Relaxed structures from a DFT study of Ca on Ga's site in GaAl7N8 (Cm)

They can include metastable forms and reference structures, such as a clean host or a free molecule. Learned potentials proposed many of the starting structures, and made any amorphous part.

A periodic cell (Al28CaGa3N32, charge -1), relaxed in r2SCAN with forces of up to 0.23 eV/Å left:
64
Lattice="-5.0094 -6.2314 -5.3961 5.0094 -6.2314 5.3961 -5.0098 -6.2314 5.3975" pbc="T T T"
Al -4.991 -7.836 -2.668
N -4.368 -9.386 -1.804
Al -2.478 -9.359 -1.794
N -4.418 -6.23 -1.814
Al -2.515 -6.23 -1.805
Al -2.478 -3.101 -1.793
N -6.951 -12.461 0.004
Al -4.995 -12.461 0.008
Ga -5.019 -9.359 -0.007
N -1.893 -9.354 0.007
N -6.952 -9.328 -0.013
Al -4.989 -6.229 -0.011
N -1.96 -6.23 -0.003
N -1.893 -3.106 0.008
Al -7.495 -10.867 0.934
N -4.442 -10.92 0.949
Al -2.546 -10.9 0.908
N -4.388 -7.779 0.865
Al -2.501 -7.798 0.896
N 0.624 -7.775 0.913
Al -2.501 -4.662 0.896
N 0.624 -4.686 0.913
N 0.703 -10.654 1.053
N 0.702 -1.806 1.053
Al -4.989 -7.785 2.642
N -6.889 -14.018 2.734
Al -5.006 -14.02 2.724
N -1.896 -14.027 2.702
N -6.889 -10.904 2.734
Al -5.006 -10.902 2.724
N -1.896 -10.895 2.701
Al 0.018 -10.854 2.727
N -1.875 -7.814 2.68
Al 0.01 -7.792 2.687
Al 0.009 -4.668 2.687
N -1.876 -4.645 2.68
N -4.286 -6.229 3.284
Al -2.463 -6.23 3.543
N -4.415 -15.587 3.598
Al -2.51 -15.581 3.591
N -4.369 -12.461 3.559
Al -2.472 -12.461 3.591
N -4.416 -9.335 3.598
Al -2.511 -9.341 3.59
N 0.642 -9.305 3.592
N 0.547 -6.23 3.576
Al 2.452 -6.23 3.586
Al -4.986 -15.543 5.422
Ga -5.017 -12.462 5.386
N -1.885 -12.461 5.392
Al -4.985 -9.38 5.422
N -1.943 -9.362 5.382
Ga -0.01 -9.332 5.389
Ca -4.964 -6.23 5.383
N 2.808 -6.23 5.392
Al -2.498 -14.009 6.293
Al -2.498 -10.913 6.292
N 0.621 -10.911 6.261
Al -2.486 -7.825 6.33
N 0.567 -7.771 6.345
Al 2.462 -7.79 6.305
Al 0.02 -10.906 8.038
N -1.894 -14.01 8.087
N -1.894 -10.913 8.087

A periodic cell (Al28CaGa3N32, charge +1, atomic moments summing to 1.5 μB), relaxed in r2SCAN with forces of up to 0.15 eV/Å left:
64
Lattice="-5.0094 -6.2314 -5.3961 5.0094 -6.2314 5.3961 -5.0098 -6.2314 5.3975" pbc="T T T"
Al -5.028 -7.832 -2.615
N -4.37 -9.383 -1.817
Al -2.479 -9.363 -1.799
N -4.421 -6.23 -1.824
Al -2.51 -6.23 -1.801
Al -2.479 -3.097 -1.799
Ca -9.904 -12.461 0.031
N -6.977 -12.461 0.001
Ga -5.012 -9.35 -0.008
N -1.905 -9.353 0.003
N -6.953 -9.328 -0.019
Al -4.997 -6.23 -0.002
N -1.961 -6.23 -0.002
Ga -0.02 -6.23 -0.017
N -1.904 -3.106 0.004
Al -7.418 -10.861 0.935
N -4.443 -10.925 0.935
Al -2.547 -10.895 0.906
N -4.392 -7.774 0.875
Al -2.506 -7.794 0.899
N 0.628 -7.789 0.914
Al -2.506 -4.666 0.899
N 0.628 -4.671 0.914
N 0.722 -10.595 1.078
N 0.722 -1.864 1.078
Al -5.006 -7.791 2.645
N -6.892 -14.019 2.732
Al -5.002 -14.019 2.717
N -1.905 -14.025 2.695
N -6.891 -10.903 2.732
Al -5.002 -10.903 2.717
N -1.905 -10.897 2.695
N -1.879 -7.811 2.682
Al 0.005 -7.787 2.688
Al 0.005 -4.672 2.688
N -1.879 -4.648 2.682
Al -0.019 -10.859 2.782
N -4.304 -6.23 3.324
Al -2.455 -6.23 3.531
N -4.42 -15.589 3.593
Al -2.516 -15.584 3.584
N -4.379 -12.461 3.559
Al -2.486 -12.461 3.592
N -4.42 -9.333 3.594
Al -2.516 -9.338 3.584
N 0.64 -9.308 3.579
N 0.556 -6.23 3.576
Al 2.464 -6.23 3.577
Al -5.027 -15.503 5.374
N -1.89 -12.461 5.386
Al -5.027 -9.419 5.375
N -1.944 -9.363 5.378
Ga -0.003 -9.341 5.388
Al 0.018 -6.23 5.39
N 2.869 -6.23 5.393
Al -2.488 -14.004 6.291
Al -2.488 -10.918 6.292
N 0.618 -10.917 6.271
Al -2.409 -7.83 6.331
N 0.567 -7.766 6.331
Al 2.462 -7.796 6.302
Al 0.003 -10.9 8.041
N -1.897 -14.009 8.086
N -1.897 -10.913 8.086

A periodic cell (Al28CaGa3N32, charge +3), relaxed in r2SCAN with forces of up to 0.74 eV/Å left:
64
Lattice="-5.0094 -6.2314 -5.3961 5.0094 -6.2314 5.3961 -5.0098 -6.2314 5.3975" pbc="T T T"
N -4.033 -6.984 -4.063
N -3.976 -5.683 -3.986
Al -5.058 -7.745 -2.512
N -4.407 -9.353 -1.858
Al -7.533 -9.38 -1.81
Al -2.532 -9.391 -1.847
Al -2.525 -6.265 -1.728
N -4.424 -6.281 -1.582
N -7.043 -9.407 0.008
N -1.91 -9.385 -0.002
Ga -5.062 -9.346 -0.014
N -1.926 -6.267 0.04
Ga 0.012 -6.149 0.02
N -1.915 -3.117 -0.018
Al -7.223 -11.036 0.896
N -4.495 -10.925 0.924
Al -2.643 -10.915 0.949
N -4.437 -7.817 0.93
Al -2.574 -7.799 0.947
N 0.624 -7.763 0.919
Al -2.519 -4.688 0.904
N 0.622 -4.566 0.93
Al -4.994 -14.003 2.622
N -6.901 -14.034 2.726
N -1.907 -14.041 2.695
N -6.912 -10.956 2.748
Al -5.018 -10.941 2.701
N -1.895 -10.94 2.688
Al -5.022 -7.786 2.708
N -1.902 -7.843 2.681
Al -0.032 -7.814 2.672
N -1.913 -4.66 2.672
Al -0.04 -4.669 2.692
Al -0.033 -11.029 2.913
N -4.318 -6.226 3.367
N 0.61 -9.39 3.483
Al -2.468 -6.255 3.537
Al 2.44 -6.279 3.537
N 0.575 -6.243 3.487
N -4.449 -15.593 3.58
N -4.392 -12.489 3.566
Al -2.5 -12.49 3.617
N -4.412 -9.368 3.571
Al -2.507 -9.359 3.583
Al 2.492 -9.357 3.554
Ca -5.282 -17.742 5.074
Al -5.223 -14.998 5.118
Al -5.124 -9.563 5.221
Ga -0.015 -9.356 5.334
N -1.74 -6.262 5.285
Al 0.145 -6.252 5.308
N -1.938 -12.477 5.424
N -1.988 -9.344 5.39
N 2.777 -6.229 5.383
Al -0.043 -12.494 5.514
N 0.619 -10.908 6.235
Al -2.505 -14.049 6.31
Al -2.495 -10.905 6.309
N 0.587 -7.806 6.28
Al 2.482 -7.796 6.289
Al -2.26 -7.729 6.256
Al 0.03 -10.906 7.944
N -1.909 -14.053 8.086
N -1.87 -10.935 8.102

A periodic cell (Al28CaGa3N32, charge +3, atomic moments summing to 1.4 μB), relaxed in r2SCAN with forces of up to 0.70 eV/Å left:
64
Lattice="-5.0094 -6.2314 -5.3961 5.0094 -6.2314 5.3961 -5.0098 -6.2314 5.3975" pbc="T T T"
N -4.177 -7.038 -4.184
N -3.979 -5.748 -3.976
Al -5.051 -7.751 -2.53
N -4.395 -9.349 -1.87
Al -7.528 -9.384 -1.807
Al -2.516 -9.381 -1.84
Al -2.516 -6.253 -1.747
N -4.422 -6.276 -1.607
N -7.041 -9.402 0.014
N -1.907 -9.396 0.004
Ga -5.058 -9.343 -0.027
N -1.937 -6.256 0.033
Ga 0.001 -6.157 0.02
N -1.91 -3.102 -0.01
Al -7.17 -11.01 0.942
N -4.51 -10.911 0.938
Al -2.648 -10.911 0.944
N -4.429 -7.818 0.913
Al -2.561 -7.797 0.942
N 0.628 -7.774 0.912
Al -2.52 -4.678 0.904
N 0.624 -4.565 0.917
N -6.888 -14.027 2.735
Al -4.996 -14.007 2.651
N -1.902 -14.037 2.704
Al -4.998 -10.925 2.725
N -1.892 -10.935 2.69
Al -5.017 -7.78 2.692
N -1.896 -7.837 2.682
Al -0.034 -7.812 2.663
N -1.905 -4.651 2.671
Al -0.04 -4.659 2.676
N -6.876 -10.929 2.775
Al -0.041 -11.005 2.93
N -4.297 -6.217 3.307
N 0.618 -9.381 3.48
Al 2.407 -6.267 3.527
Al -2.457 -6.245 3.534
N 0.547 -6.238 3.478
N -4.439 -15.611 3.589
N -4.382 -12.484 3.572
Al -2.497 -12.49 3.621
N -4.406 -9.346 3.582
Al -2.508 -9.34 3.588
Al 2.503 -9.342 3.567
Ca -5.278 -17.95 5.067
Al -5.193 -15.09 5.157
Al -5.118 -9.534 5.235
Ga -0.022 -9.34 5.338
N -1.76 -6.255 5.316
Al 0.171 -6.25 5.321
N -1.926 -12.471 5.421
N -1.998 -9.332 5.397
N 2.706 -6.221 5.37
Al -0.032 -12.488 5.51
N 0.615 -10.893 6.222
Al -2.497 -14.039 6.307
Al -2.495 -10.904 6.307
N 0.58 -7.811 6.304
Al 2.479 -7.788 6.294
Al -2.285 -7.733 6.295
Al 0.028 -10.9 7.938
N -1.91 -14.038 8.089
N -1.874 -10.93 8.102

A periodic cell (Al28CaGa3N32, atomic moments summing to 0.7 μB), relaxed in r2SCAN with forces of up to 0.21 eV/Å left:
64
Lattice="-5.0094 -6.2314 -5.3961 5.0094 -6.2314 5.3961 -5.0098 -6.2314 5.3975" pbc="T T T"
Al -5.018 -7.84 -2.635
N -4.367 -9.386 -1.813
Al -2.477 -9.362 -1.799
N -4.421 -6.23 -1.83
Al -2.514 -6.23 -1.808
Al -2.477 -3.097 -1.799
N -6.98 -12.461 0.007
Ga -5.013 -9.351 -0.005
N -1.901 -9.351 0.004
N -6.949 -9.321 -0.02
Al -4.993 -6.23 -0.009
N -1.962 -6.229 -0.007
N -1.901 -3.109 0.003
Ca -9.905 -12.461 0.072
Al -7.449 -10.853 0.931
N -4.443 -10.926 0.934
Al -2.546 -10.905 0.9
N -4.391 -7.773 0.872
Al -2.507 -7.794 0.898
N 0.627 -7.773 0.917
Al -2.507 -4.665 0.898
N 0.627 -4.686 0.918
N 0.713 -10.587 1.066
N 0.714 -1.874 1.067
N -6.892 -14.02 2.729
Al -5.004 -14.018 2.711
N -1.903 -14.026 2.695
N -6.892 -10.902 2.729
Al -5.004 -10.904 2.711
N -1.902 -10.896 2.695
Al -4.996 -7.776 2.652
N -1.878 -7.809 2.681
Al 0.007 -7.783 2.693
N -1.879 -4.651 2.682
Al 0.006 -4.677 2.693
Al -0.008 -10.851 2.76
N -4.312 -6.229 3.342
Al -2.478 -6.23 3.538
N -4.419 -15.584 3.59
Al -2.514 -15.584 3.584
N -4.376 -12.461 3.553
Al -2.481 -12.461 3.589
N -4.418 -9.338 3.589
Al -2.514 -9.338 3.584
N 0.642 -9.306 3.584
N 0.558 -6.23 3.585
Al 2.475 -6.23 3.593
Al -5.015 -15.505 5.383
Ga -5.028 -12.461 5.372
N -1.886 -12.461 5.384
Al -5.016 -9.418 5.381
N -1.94 -9.37 5.376
Ga -0.004 -9.341 5.391
Al 0.004 -6.23 5.396
N 2.87 -6.23 5.396
Al -2.49 -14.003 6.293
Al -2.49 -10.92 6.293
N 0.618 -10.918 6.268
Al -2.438 -7.838 6.328
N 0.565 -7.766 6.33
Al 2.463 -7.786 6.296
Al 0.013 -10.915 8.048
N -1.895 -14.011 8.084
N -1.895 -10.911 8.085

A periodic cell (Al28CaGa3N32, charge +2, atomic moments summing to 2.2 μB), relaxed in r2SCAN:
64
Lattice="-5.0094 -6.2314 -5.3961 5.0094 -6.2314 5.3961 -5.0098 -6.2314 5.3975" pbc="T T T"
Al -5.019 -7.819 -2.631
Al -7.516 -9.35 -1.8
N -4.37 -9.369 -1.813
Al -2.483 -9.348 -1.796
N -4.418 -6.23 -1.816
Al -2.51 -6.23 -1.802
Al -2.483 -3.112 -1.796
N -7 -12.461 0.001
Al -5.022 -12.461 0.004
Ga -5.011 -9.354 -0.011
N -6.948 -9.333 -0.005
N -1.902 -9.348 0.003
Al -0.012 -9.278 -0.011
Al -4.998 -6.23 -0.009
N -1.954 -6.23 -0.003
Ga -0.014 -6.23 -0.012
Al -0.012 -3.182 -0.01
N -1.902 -3.112 0.003
Al -7.45 -10.861 0.943
N -4.436 -10.936 0.936
Al -2.542 -10.851 0.937
N -4.38 -7.765 0.886
Al -2.491 -7.787 0.897
N 0.632 -7.789 0.921
Al -2.491 -4.672 0.897
N 0.632 -4.671 0.922
N 0.692 -10.64 1.047
N 0.692 -1.819 1.047
Al -5.029 -7.857 2.624
N -6.887 -14.017 2.727
Al -5 -14.006 2.728
N -1.902 -14.026 2.706
N -6.887 -10.905 2.727
Al -4.999 -10.916 2.728
N -1.902 -10.896 2.706
N -1.874 -7.812 2.685
Al 0.013 -7.804 2.69
Al 0.013 -4.655 2.69
N -1.874 -4.647 2.685
Al -0.01 -10.872 2.765
N -4.278 -6.23 3.23
Al -2.381 -6.229 3.534
Al 2.44 -6.23 3.534
N -4.414 -15.585 3.602
N -4.37 -12.461 3.569
Al -2.481 -12.461 3.602
N -4.414 -9.337 3.602
Al -2.506 -9.34 3.596
N 0.64 -9.322 3.584
N 0.543 -6.23 3.592
N -1.886 -12.461 5.396
N -1.938 -9.358 5.391
Ga -0.001 -9.337 5.384
Ca -4.902 -6.23 5.362
N 2.808 -6.23 5.395
Al -2.489 -14.006 6.29
Al -2.489 -10.917 6.29
N 0.629 -10.926 6.282
Al -2.44 -7.83 6.339
N 0.573 -7.755 6.332
Al 2.467 -7.84 6.333
Al -0.02 -10.833 8.02
N -1.899 -14.012 8.097
N -1.899 -10.91 8.097

A periodic cell (Al56CaGa7N64, charge -1), relaxed in r2SCAN:
128
Lattice="-10.0192 -6.2314 0.0014 10.0192 -6.2314 -0.0014 -0.0004 -6.2314 10.7936" pbc="T T T"
N -1.907 -9.344 0.009
Al 0.015 -9.312 0.028
N -6.964 -6.232 0.002
Al -5.039 -6.231 0.002
N 3.129 -6.232 0.002
Al 5.058 -6.231 0.001
Al 0.015 -3.152 0.028
N -1.907 -3.12 0.009
Al -2.546 -10.9 0.911
Al 2.511 -10.867 0.931
Al -7.508 -7.828 0.933
Al -2.51 -7.79 0.904
N 0.618 -7.78 0.923
Al 2.513 -7.779 0.901
N 5.584 -7.783 0.943
Al 7.473 -7.794 0.909
N -4.406 -7.749 0.923
N -4.406 -4.713 0.923
Al -2.511 -4.674 0.905
N 0.619 -4.683 0.923
Al 2.513 -4.684 0.901
N 5.583 -4.679 0.943
N 0.691 -10.664 1.049
N 0.692 -1.799 1.049
Al -5.026 -10.9 2.712
N -1.905 -10.899 2.705
Al 0.007 -10.869 2.722
N 3.132 -10.909 2.723
N -6.887 -7.786 2.724
Al -5.001 -7.787 2.708
N -1.899 -7.795 2.699
Al 0.007 -7.791 2.699
N 3.097 -7.786 2.708
Al 4.993 -7.793 2.71
N 8.114 -7.796 2.704
Al -5.001 -4.676 2.708
N -1.9 -4.669 2.699
Al 0.007 -4.672 2.699
N 3.097 -4.677 2.708
Al 0.007 -1.594 2.722
Al -2.492 -12.463 3.591
N 0.588 -12.463 3.6
Al 2.495 -12.463 3.591
Al -7.508 -9.346 3.603
N -4.418 -9.347 3.604
Al -2.517 -9.348 3.594
N 0.619 -9.329 3.597
Al 2.51 -9.348 3.601
N 5.601 -9.347 3.603
Al 7.502 -9.346 3.593
N -4.375 -6.231 3.565
Al -2.482 -6.232 3.596
N 0.582 -6.231 3.597
Al 2.481 -6.231 3.596
N 5.625 -6.231 3.56
N 0.619 -3.135 3.597
N -1.909 -12.463 5.397
Al -0.002 -12.463 5.398
N 3.045 -12.463 5.398
Ga 4.999 -12.462 5.393
Ga -0.017 -9.354 5.4
N -6.912 -9.347 5.401
Al -5.009 -9.346 5.4
N -1.971 -9.349 5.398
N 3.107 -9.347 5.399
Al 5.01 -9.348 5.398
N 8.049 -9.345 5.397
Ga 10.002 -9.34 5.398
N -1.903 -6.231 5.399
Al 0.008 -6.231 5.396
N 3.046 -6.231 5.396
Ga 4.999 -6.231 5.397
Al -2.503 -14.016 6.305
N 0.608 -13.983 6.323
Al 2.502 -14.027 6.301
Al -7.518 -10.898 6.304
N -4.393 -10.873 6.317
Al -2.503 -10.909 6.305
N 0.608 -10.942 6.323
Al 2.501 -10.899 6.301
N 5.618 -10.873 6.315
Al 7.511 -10.91 6.302
N -4.401 -7.821 6.316
Al -2.508 -7.784 6.304
N 0.611 -7.779 6.281
Al 2.501 -7.795 6.302
N 5.626 -7.82 6.315
N 0.611 -4.683 6.281
N -1.902 -14.018 8.1
Al 0.001 -14.017 8.101
N 3.098 -14.027 8.092
N -6.882 -10.882 8.086
Al -4.998 -10.895 8.097
N -1.902 -10.909 8.1
Al 0.001 -10.908 8.101
N 3.098 -10.899 8.092
Al 4.995 -10.899 8.089
N 8.119 -10.913 8.09
Al -5.025 -7.795 8.09
N -1.9 -7.782 8.091
Al 0.011 -7.785 8.053
N 3.137 -7.812 8.084
Al 5.021 -7.799 8.095
Al 0.011 -4.678 8.053
N 0.714 -6.231 8.702
Al -7.486 -12.463 8.942
Al -2.478 -15.588 8.998
N 0.584 -15.581 8.994
Al 2.492 -15.583 8.989
N -4.425 -12.463 8.996
Al -2.518 -12.463 8.993
N 0.63 -12.463 8.953
Al 2.532 -12.463 9.002
N 5.557 -12.463 8.959
Al 7.459 -12.463 8.984
N 5.645 -9.354 8.952
N -4.374 -9.34 8.954
Al -2.478 -9.338 8.999
N 0.585 -9.345 8.994
Al 2.492 -9.343 8.989
N 3.066 -15.565 10.778
Ca -9.984 -12.464 10.783
N -1.964 -12.463 10.789
Ga -0.008 -12.463 10.786
N 7.817 -12.463 10.788
Ga -5.018 -9.351 10.787
N 3.066 -9.361 10.778
Ga 5.002 -9.343 10.785

A periodic cell (Al28CaGa3N32, net moment 1 μB), relaxed in HSE06 with forces of up to 0.15 eV/Å left:
64
Lattice="-5.0094 -6.2314 -5.3961 5.0094 -6.2314 5.3961 -5.0098 -6.2314 5.3975" pbc="T T T"
Al -5.035 -7.821 -2.581
N -4.363 -9.377 -1.821
Al -2.465 -9.358 -1.789
N -4.421 -6.22 -1.822
Al -2.511 -6.219 -1.805
Al -2.488 -3.096 -1.81
N -6.969 -12.461 0.006
Al -4.992 -12.453 0
Ga -5.018 -9.351 -0.004
N -6.947 -9.325 -0.017
N -1.896 -9.346 0.007
Al -4.99 -6.22 -0.004
N -1.956 -6.22 -0.005
N -1.904 -3.101 0.003
Al -7.504 -10.857 0.926
N -4.432 -10.915 0.927
Al -2.529 -10.902 0.902
N -4.392 -7.773 0.863
Al -2.503 -7.79 0.895
N 0.617 -7.769 0.91
Al -2.512 -4.666 0.902
N 0.625 -4.667 0.916
N 0.68 -10.685 1.025
N 0.737 -1.911 1.106
Al -4.996 -7.769 2.638
N -6.888 -14.014 2.735
Al -4.996 -14.012 2.727
N -1.906 -14.02 2.697
N -6.892 -10.899 2.722
Al -5.006 -10.902 2.699
N -1.901 -10.887 2.701
Al 0.008 -10.844 2.716
N -1.879 -7.804 2.68
Al 0.009 -7.784 2.686
Al 0.006 -4.673 2.692
N -1.878 -4.645 2.682
N -4.312 -6.228 3.343
Al -2.476 -6.227 3.539
N -4.42 -15.577 3.595
Al -2.522 -15.585 3.593
N -4.376 -12.448 3.559
Al -2.482 -12.445 3.591
N -4.421 -9.329 3.587
Al -2.51 -9.333 3.585
N 0.635 -9.306 3.586
N 0.558 -6.225 3.581
Al 2.471 -6.228 3.587
Al -4.991 -15.545 5.415
Ga -5.021 -12.466 5.379
N -1.885 -12.458 5.387
Al -5.033 -9.449 5.354
N -1.938 -9.366 5.382
Ga 0.001 -9.342 5.38
Ca -4.914 -6.306 5.439
N 2.863 -6.237 5.393
Al -2.503 -14.005 6.289
Al -2.489 -10.917 6.296
N 0.614 -10.907 6.273
Al -2.368 -7.822 6.327
N 0.549 -7.767 6.335
Al 2.443 -7.783 6.301
N -1.896 -14.01 8.081
N -1.895 -10.906 8.087
Al 0.018 -10.907 8.058

A periodic cell (Al28CaGa3N32, charge -1), relaxed in HSE06 with forces of up to 0.16 eV/Å left:
64
Lattice="-5.0094 -6.2314 -5.3961 5.0094 -6.2314 5.3961 -5.0098 -6.2314 5.3975" pbc="T T T"
Al -4.988 -7.833 -2.678
N -4.372 -9.383 -1.805
Al -2.479 -9.355 -1.795
N -4.42 -6.23 -1.812
Al -2.517 -6.23 -1.803
Al -2.479 -3.103 -1.796
Al -4.984 -12.461 0.005
Ga -5.021 -9.36 -0.007
N -1.898 -9.355 0.006
N -6.954 -9.331 -0.016
Al 0.02 -9.323 0.029
Al -4.995 -6.23 -0.008
N -1.966 -6.229 0.001
Ga -0.013 -6.229 -0.011
N -1.898 -3.104 0.004
Al 0.019 -3.136 0.029
Al -7.49 -10.869 0.935
Al -2.543 -10.905 0.906
N -4.391 -7.781 0.869
Al -2.502 -7.8 0.899
N 0.622 -7.779 0.902
Al -2.502 -4.659 0.899
N 0.622 -4.68 0.902
N -4.44 -10.919 0.951
N 0.703 -10.678 1.039
N 0.704 -1.782 1.039
Al -4.989 -7.78 2.649
N -6.889 -14.015 2.736
Al -5.005 -14.025 2.726
N -1.896 -14.023 2.699
N -6.889 -10.907 2.736
Al -5.006 -10.897 2.726
N -1.896 -10.9 2.7
Al 0.021 -10.858 2.718
N -1.875 -7.817 2.682
Al 0.011 -7.794 2.679
Al 0.011 -4.665 2.679
N -1.875 -4.643 2.682
N -4.289 -6.23 3.311
Al -2.46 -6.23 3.54
N -4.414 -15.591 3.604
Al -2.509 -15.577 3.587
N -4.371 -12.461 3.56
Al -2.47 -12.462 3.594
N -4.413 -9.331 3.604
Al -2.509 -9.345 3.588
N 0.637 -9.308 3.591
N 0.544 -6.23 3.568
Al 2.449 -6.23 3.587
N -1.891 -12.461 5.396
N -1.944 -9.36 5.382
Ga -0.011 -9.332 5.39
Ca -4.959 -6.23 5.387
N -1.938 -6.229 5.396
N 2.833 -6.23 5.389
Al -2.499 -14.012 6.294
Al -2.498 -10.91 6.295
N 0.618 -10.911 6.266
Al -2.48 -7.821 6.331
N 0.57 -7.772 6.347
Al 2.467 -7.787 6.302
Al 0.021 -10.912 8.045
N -1.896 -14.01 8.09
N -1.896 -10.911 8.091

A periodic cell (Al28CaGa3N32, net moment 1 μB), relaxed in HSE06 with forces of up to 0.20 eV/Å left:
64
Lattice="-5.0094 -6.2314 -5.3961 5.0094 -6.2314 5.3961 -5.0098 -6.2314 5.3975" pbc="T T T"
Al -5.004 -7.844 -2.683
Al -7.518 -9.354 -1.818
N -4.378 -9.384 -1.811
Al -2.489 -9.364 -1.81
N -4.421 -6.239 -1.822
Al -2.513 -6.242 -1.806
Al -2.467 -3.099 -1.791
N -6.974 -12.46 0.002
N -2.143 -12.454 -0.003
Ca -9.929 -12.388 0.038
N -1.91 -9.36 0.001
N -6.955 -9.327 -0.018
Ga -5.012 -9.35 -0.012
Al -4.999 -6.239 -0.006
N -1.963 -6.238 -0.004
Ga -0.016 -6.223 -0.016
N -1.901 -3.112 0.003
Al 0.012 -3.136 0.018
Al -7.373 -10.869 0.935
N -4.459 -10.927 0.942
Al -2.567 -10.908 0.901
N -4.395 -7.779 0.879
Al -2.511 -7.797 0.901
N 0.627 -7.797 0.912
Al -2.502 -4.665 0.894
N 0.619 -4.683 0.905
N 0.683 -1.768 1.023
N 0.743 -10.549 1.106
N -6.894 -14.024 2.725
Al -5.009 -14.025 2.702
N -1.903 -14.03 2.698
N -6.891 -10.909 2.74
Al -5.001 -10.905 2.729
N -1.908 -10.904 2.693
Al -4.998 -7.784 2.663
N -1.881 -7.816 2.682
Al 0.002 -7.784 2.689
N -1.883 -4.654 2.681
Al 0.005 -4.674 2.682
Al -0.028 -10.872 2.812
N -4.312 -6.231 3.34
Al -2.476 -6.233 3.534
N -4.419 -15.598 3.59
N -4.379 -12.473 3.558
Al -2.483 -12.475 3.591
N -4.418 -9.342 3.599
Al -2.522 -9.34 3.589
N 0.642 -9.313 3.572
N 0.553 -6.233 3.576
Al 2.466 -6.231 3.59
Al -5.04 -15.478 5.355
N -1.892 -12.464 5.386
N -1.943 -9.363 5.376
Ga -0.011 -9.338 5.395
Al 0.013 -6.238 5.392
Al -2.486 -14.005 6.295
Al -2.501 -10.916 6.288
N 0.618 -10.921 6.259
Al -2.492 -7.833 6.326
N 0.578 -7.771 6.327
Al 2.482 -7.788 6.294
Al 0.008 -10.921 8.033
N -1.9 -14.013 8.087
N -1.901 -10.914 8.081

A periodic cell (Al28CaGa3N32, charge +1), relaxed in HSE06:
64
Lattice="-5.0094 -6.2314 -5.3961 5.0094 -6.2314 5.3961 -5.0098 -6.2314 5.3975" pbc="T T T"
Al -5.046 -7.827 -2.589
N -4.371 -9.378 -1.83
Al -2.476 -9.364 -1.81
N -4.422 -6.23 -1.827
Al -2.508 -6.23 -1.806
Al -2.476 -3.095 -1.809
N -6.987 -12.461 0.005
N -2.106 -12.461 0.001
N -1.908 -9.358 -0.004
N -6.947 -9.327 -0.02
Ga -5.007 -9.345 -0.008
Al -4.998 -6.23 0.002
N -1.962 -6.23 -0.006
Ga -0.019 -6.23 -0.018
N -1.908 -3.102 -0.004
Ca -9.897 -12.461 0.068
Al -7.378 -10.861 0.933
N -4.448 -10.926 0.927
Al -2.55 -10.908 0.899
N -4.394 -7.772 0.875
Al -2.509 -7.794 0.897
N 0.624 -7.795 0.909
Al -2.509 -4.665 0.897
N 0.624 -4.665 0.909
N 0.731 -10.585 1.09
N 0.731 -1.875 1.09
N -6.884 -14.018 2.731
Al -4.994 -14.019 2.712
N -1.913 -14.024 2.697
N -6.884 -10.904 2.731
Al -4.994 -10.903 2.712
N -1.913 -10.899 2.697
Al -5.004 -7.773 2.652
N -1.885 -7.807 2.681
Al 0 -7.784 2.684
N -1.885 -4.652 2.681
Al 0 -4.676 2.684
Al -0.037 -10.864 2.807
N -4.326 -6.23 3.373
Al -2.482 -6.23 3.531
N -4.421 -15.592 3.591
Al -2.518 -15.589 3.584
N -4.381 -12.461 3.559
Al -2.491 -12.461 3.598
N -4.421 -9.331 3.591
Al -2.518 -9.333 3.584
N 0.639 -9.313 3.566
N 0.557 -6.23 3.572
Al 2.474 -6.23 3.59
Al -5.039 -15.483 5.356
N -1.891 -12.461 5.388
Al -5.039 -9.439 5.356
N -1.937 -9.364 5.376
Ga 0.003 -9.346 5.388
Al 0.021 -6.23 5.381
Al -2.491 -14.006 6.291
Al -2.491 -10.916 6.291
N 0.615 -10.919 6.271
Al -2.369 -7.83 6.329
N 0.562 -7.765 6.323
Al 2.46 -7.782 6.295
Al 0.006 -10.918 8.048
N -1.9 -14.01 8.082
N -1.9 -10.913 8.082

A periodic cell (Al28CaGa3N32, charge +3), relaxed in HSE06 with forces of up to 0.74 eV/Å left:
64
Lattice="-5.0094 -6.2314 -5.3961 5.0094 -6.2314 5.3961 -5.0098 -6.2314 5.3975" pbc="T T T"
N -4.025 -6.96 -4.053
N -3.979 -5.688 -3.994
Al -5.065 -7.743 -2.507
N -4.405 -9.349 -1.86
Al -7.532 -9.38 -1.81
Al -2.528 -9.389 -1.848
Al -2.519 -6.267 -1.731
N -4.425 -6.28 -1.584
N -7.035 -9.403 0.005
N -1.909 -9.396 -0.002
Ga -5.058 -9.346 -0.015
N -1.924 -6.269 0.039
Ga 0.014 -6.147 0.033
N -1.915 -3.113 -0.02
Al -7.205 -11.03 0.893
N -4.501 -10.925 0.928
N -4.435 -7.822 0.933
Al -2.571 -7.803 0.948
N 0.623 -7.769 0.914
Al -2.519 -4.686 0.903
N 0.624 -4.56 0.928
Al -2.648 -10.922 0.951
Al -4.992 -14.007 2.628
N -6.896 -14.035 2.726
N -1.911 -14.037 2.697
N -6.912 -10.956 2.745
Al -5.019 -10.94 2.708
N -1.902 -10.942 2.691
Al -5.021 -7.779 2.712
N -1.906 -7.841 2.683
Al -0.037 -7.815 2.668
N -1.913 -4.657 2.67
Al -0.041 -4.665 2.69
Al -0.041 -11.028 2.916
N -4.325 -6.216 3.372
N 0.607 -9.391 3.478
Al -2.474 -6.25 3.535
Al 2.433 -6.279 3.535
N 0.57 -6.243 3.481
N -4.448 -15.603 3.587
N -4.399 -12.491 3.576
Al -2.506 -12.49 3.622
N -4.414 -9.365 3.579
Al -2.509 -9.356 3.585
Al 2.491 -9.359 3.551
Ca -5.29 -17.77 5.064
Al -5.229 -15.007 5.117
Al -5.13 -9.567 5.22
Ga -0.014 -9.354 5.327
N -1.736 -6.261 5.286
Al 0.155 -6.254 5.306
N -1.936 -12.476 5.424
N -1.984 -9.345 5.391
N 2.78 -6.224 5.378
Al -0.04 -12.498 5.516
N 0.619 -10.905 6.227
Al -2.501 -14.048 6.307
Al -2.491 -10.904 6.31
N 0.586 -7.81 6.283
Al 2.483 -7.79 6.286
Al -2.244 -7.731 6.258
Al 0.033 -10.909 7.936
N -1.912 -14.052 8.087
N -1.87 -10.935 8.104
